DFT results

At the MACE-MPA-0 (machine-learned potential) level, KHgTe (C2/m) shows a shear modulus (Hill average) of 6.48 GPa, a Young's modulus (Hill average) of 17.18 GPa, a Poisson's ratio (Hill average) of 0.325, a longitudinal speed of sound in a polycrystal of 2.131 km/s, a transverse speed of sound in a polycrystal of 1.085 km/s and an elastic Debye temperature of 108.7 K.
At the PET-MAD-S 1.6 (machine-learned potential) level, triclinic CuAgCdSiSe2Te2 (P1) shows a shear modulus (Hill average) of 17.66 GPa, a Young's modulus (Hill average) of 47.46 GPa, a Poisson's ratio (Hill average) of 0.344, a longitudinal speed of sound in a polycrystal of 3.627 km/s, a transverse speed of sound in a polycrystal of 1.770 km/s and an elastic Debye temperature of 198.0 K.
According to SevenNet-l3i5 (machine-learned potential), trigonal LaZrNbO6 (P-31c) has a shear modulus (Hill average) of 52.75 GPa, a Young's modulus (Hill average) of 139.0 GPa, an elastic constant C11 of 246.7 GPa, an elastic constant C12 of 125.8 GPa, an elastic constant C13 of 87.28 GPa and an elastic constant C33 of 131.9 GPa.
According to MACE-MPA-0 (machine-learned potential), cubic Y6Ga2N (Fm-3m) has a shear modulus (Hill average) of 38.23 GPa, a Young's modulus (Hill average) of 96.13 GPa, an elastic constant C11 of 104.2 GPa, an elastic constant C12 of 46.92 GPa, an elastic constant C44 of 46.35 GPa and a Poisson's ratio (Hill average) of 0.257.
According to SevenNet-0 (machine-learned potential), orthorhombic Sn3Si2 (Imma) has a shear modulus (Hill average) of 15.50 GPa, a Young's modulus (Hill average) of 42.32 GPa, a Poisson's ratio (Hill average) of 0.365, a Vickers hardness (empirical estimate) of 2.341 GPa, a longitudinal speed of sound in a polycrystal of 3.945 km/s and a transverse speed of sound in a polycrystal of 1.820 km/s.
According to DFT (PBEsol), tetragonal Pb4MgSeTe4 (I4/mmm) has a shear modulus (Hill average) of 25.81 GPa, a Young's modulus (Hill average) of 64.79 GPa, an elastic constant C11 of 76.69 GPa, an elastic constant C12 of 46.39 GPa and an elastic constant C13 of 7.65 GPa.
At the PET-MAD-S 1.6+D3(BJ) (machine-learned potential) level, rhombohedral RaSnH6 (R-3) shows a shear modulus (Hill average) of 15.41 GPa, a Young's modulus (Hill average) of 38.99 GPa, an elastic constant C11 of 55.70 GPa, an elastic constant C12 of 6.88 GPa, an elastic constant C13 of 7.40 GPa and an elastic constant C33 of 103.7 GPa.
At the PET-OMat-S (machine-learned potential) level, rhombohedral PtAgSn6 (R-3) shows a shear modulus (Hill average) of 13.46 GPa, a Young's modulus (Hill average) of 37.34 GPa, an elastic constant C11 of 79.85 GPa, an elastic constant C12 of 54.49 GPa, an elastic constant C13 of 39.29 GPa and an elastic constant C33 of 73.93 GPa.
According to SevenNet-l3i5 (machine-learned potential), trigonal Eu2H3F (P-3m1) has a shear modulus (Hill average) of 17.32 GPa, a Young's modulus (Hill average) of 47.14 GPa, an elastic constant C11 of 96.97 GPa, an elastic constant C12 of 68.08 GPa, an elastic constant C13 of 33.69 GPa and an elastic constant C33 of 68.06 GPa.
According to PET-OMat-S (machine-learned potential), monoclinic CsTlIn2Cl4 (P2/m) has a shear modulus (Hill average) of 6.17 GPa, a Young's modulus (Hill average) of 16.51 GPa, a Poisson's ratio (Hill average) of 0.338, a longitudinal speed of sound in a polycrystal of 2.506 km/s, a transverse speed of sound in a polycrystal of 1.238 km/s and an elastic Debye temperature of 124.7 K.
According to PET-OMat-S (machine-learned potential), tetragonal Cs2IrF5 (P4/mmm) has a shear modulus (Hill average) of 10.77 GPa, a Young's modulus (Hill average) of 27.73 GPa, an elastic constant C11 of 27.79 GPa, an elastic constant C12 of 10.29 GPa, an elastic constant C13 of 11.71 GPa and an elastic constant C33 of 102.0 GPa.
At the SevenNet-0 (machine-learned potential) level, trigonal CaIrAlO6 (P-31c) shows a shear modulus (Hill average) of 34.59 GPa, a Young's modulus (Hill average) of 91.84 GPa, an elastic constant C11 of 172.0 GPa, an elastic constant C12 of 92.68 GPa, an elastic constant C13 of 59.65 GPa and an elastic constant C33 of 91.62 GPa.
According to PET-MAD-S 1.6 (machine-learned potential), tetragonal BaSbTe2F (P4/mmm) has a shear modulus (Hill average) of 23.51 GPa, a Young's modulus (Hill average) of 60.48 GPa, an elastic constant C11 of 102.8 GPa, an elastic constant C12 of 23.22 GPa, an elastic constant C13 of 14.01 GPa and an elastic constant C33 of 116.9 GPa.
According to DFT (PBEsol), trigonal La2Au6Al (P-3m1) has a shear modulus (Hill average) of 23.75 GPa, a Young's modulus (Hill average) of 66.34 GPa, an elastic constant C11 of 130.8 GPa, an elastic constant C12 of 79.62 GPa, an elastic constant C13 of 102.8 GPa and an elastic constant C33 of 144.5 GPa.
According to MACE-MPA-0 (machine-learned potential), orthorhombic copper indium disulfide (Aem2) has a shear modulus (Hill average) of 20.90 GPa, a Young's modulus (Hill average) of 56.08 GPa, a highest zone-centre vibration of the computed cell of 322.5 cm⁻¹, an energy relative to the I-42d order of 30.74 meV/atom, a Poisson's ratio (Hill average) of 0.342 and a longitudinal speed of sound in a polycrystal of 4.353 km/s.
At the PET-OMat-S (machine-learned potential) level, orthorhombic NbCu2 (Immm) (remark: doubtful: it relaxed to a cell whose proportions differ from the given one's by over 8%) shows a shear modulus (Hill average) of 44.72 GPa, a Young's modulus (Hill average) of 122.7 GPa, a Poisson's ratio (Hill average) of 0.372, a longitudinal speed of sound in a polycrystal of 5.032 km/s, a transverse speed of sound in a polycrystal of 2.269 km/s and an elastic Debye temperature of 315.9 K.
According to DFT (PBEsol), tetragonal UNi2P2 (P4/nmm) has a shear modulus (Hill average) of 53.42 GPa, a Young's modulus (Hill average) of 146.3 GPa, an elastic constant C11 of 251.6 GPa, an elastic constant C12 of 159.2 GPa, an elastic constant C13 of 146.0 GPa and an elastic constant C33 of 277.9 GPa.
According to MACE-MPA-0 (machine-learned potential), Pb4HgS4Te (I4/m) has a shear modulus (Hill average) of 12.86 GPa, a Young's modulus (Hill average) of 30.15 GPa, an elastic constant C11 of 23.73 GPa, an elastic constant C12 of -3.63 GPa, an elastic constant C13 of 5.74 GPa and an elastic constant C33 of 123.9 GPa.
At the PET-OMat-S (machine-learned potential) level, cubic Ti7Ni (Im-3m) shows a shear modulus (Hill average) of 7.74 GPa, a Young's modulus (Hill average) of 22.69 GPa, an elastic constant C11 of 113.0 GPa, an elastic constant C12 of 104.0 GPa, an elastic constant C44 of 11.17 GPa and a Poisson's ratio (Hill average) of 0.465.
At the PET-MAD-S 1.6 (machine-learned potential) level, tetragonal HfTiC (P4/nmm) shows a shear modulus (Hill average) of 118.3 GPa, a Young's modulus (Hill average) of 291.2 GPa, an elastic constant C11 of 308.0 GPa, an elastic constant C12 of 123.7 GPa, an elastic constant C13 of 97.25 GPa and an elastic constant C33 of 368.1 GPa.
According to SevenNet-0 (machine-learned potential), tetragonal CsRb3S2 (P-4m2) has a shear modulus (Hill average) of 4.93 GPa, a Young's modulus (Hill average) of 13.29 GPa, an elastic constant C11 of 21.07 GPa, an elastic constant C12 of 14.17 GPa, an elastic constant C13 of 8.76 GPa and an elastic constant C33 of 26.27 GPa.
According to MACE-MPA-0 (machine-learned potential), SrGeSb2O8 (C2/m) has a shear modulus (Hill average) of 31.43 GPa, a Young's modulus (Hill average) of 77.84 GPa, a Poisson's ratio (Hill average) of 0.238, a longitudinal speed of sound in a polycrystal of 4.331 km/s, a transverse speed of sound in a polycrystal of 2.539 km/s and an elastic Debye temperature of 339.1 K.
At the PET-MAD-S 1.6 (machine-learned potential) level, rhombohedral CaSiBr6 (R-3) shows a shear modulus (Hill average) of 14.77 GPa, a Young's modulus (Hill average) of 36.98 GPa, an elastic constant C11 of 42.55 GPa, an elastic constant C12 of 9.98 GPa, an elastic constant C13 of 17.70 GPa and an elastic constant C33 of 50.41 GPa.
According to PET-OMat-S (machine-learned potential), orthorhombic Cd3PbSe2Te2 (Fmm2) has a shear modulus (Hill average) of 7.63 GPa, a Young's modulus (Hill average) of 21.23 GPa, a Poisson's ratio (Hill average) of 0.392, a longitudinal speed of sound in a polycrystal of 2.765 km/s, a transverse speed of sound in a polycrystal of 1.167 km/s and an elastic Debye temperature of 119.6 K.